SCAN gives Na7Ag5Sb4O16 (#3) (remark: doubtful: it includes the strain energy of another functional's geometry) an E_mix (ref. Ag3SbO4 and Na3SbO4, both P4122) of -12.65 meV/atom.